the second intermediate in the aqueous cleavage of the Si-O bond of Si(OH)2F-OSiH3 (a cluster model of SiO2) by acid hydrolysis with H3O⁺ (3 further explicit waters, etchant at 1 mol/L, associative path; at this point: adduct) was studied in ωB97M-V/SMD//B3LYP-D4, where its Wiberg bond order between the central Si and the leaving O equals 0.37, its net atomic charge of the silicon centre from intrinsic atomic orbitals equals 1.94 e and its partial charge on the leaving oxygen from intrinsic atomic orbital analysis equals -0.83 e.